[r²SCAN+rVV10] RbTbS₂ (rubidium terbium sulfide) [R3̄m]: E_form = -2.2 eV/atom
[DFT-r2SCAN] LaNiIn intermetallic [P6̄2m]: G = 26 GPa, elastic modulus = 69 GPa
[DFT-r2SCAN] NaSr3RuO6 [R-3c]: E_form = -2.4 eV/atom
[DFT-r2SCAN] AlCZr₂ MAX phase: magnetization M = 0.0 μB per atom
[DFT-r2SCAN] CsCl-type CeHg (310) surface [Pm3̄m]: E_surf = 1.0 J m⁻²
[r²SCANh] AsGa₃₆N₃₅ [P3m1]: theoretical Eg^SOC = 2.42 eV, crystal density = 6.15 g/cm^3, E_compound − E_competing phases = 43 meV per atom
[DFT-r2SCAN] Mg₃Nb₆O₁₁ (magnesium niobium oxide) [P3̄m1]: magnetization M = 0.0 μB per atom
[DFT-r2SCAN] ZrFeAl [Amm2]: minimum anti-site pair energy = 0.02 eV
[DFT-r2SCAN] Zr3C2Sb [P63/mmc]: E_form = -1.0 eV/atom
[r²SCAN with spin-orbit coupling] ordered Mg₀.₂₅Cd₀.₇₅Te [P4̄3m]: valley splitting energy at the top of the valence band with the r2SCAN meta-GGA = 0.000 meV
[DFT-r2SCAN] Co₃Al₃Si (cobalt aluminum silicide) [R3̄m], (101̄1) surface: E_surf = 1.8 J m⁻²
[r²SCAN+U] La₂MoO₆ (lanthanum molybdenum oxide) [I4₁/acd], (116) surface: adsorption energy of atomic hydrogen on a surface anion = -0.57 eV
[HSE06+D3] Ag₂SSe₃SnZn [Cm]: theoretical Eg (direct) = 0.87 eV, theoretical Eg^SOC = 0.84 eV, crystal density = 5.68 g/cm^3, E_compound − E_competing phases = 48 meV per atom
[DFT-r2SCAN] BeC₃Si₂V₁₀ [Cmmm], ISPIN = 1: theoretical bandgap energy = 0.0 eV
[r²SCAN+rVV10] I₇SeTa₃ [P6₃mc]: G = 20 GPa, elastic modulus = 49 GPa
[r²SCAN+rVV10] InN₄PZn₂ [Pc]: bulk elastic modulus = 180 GPa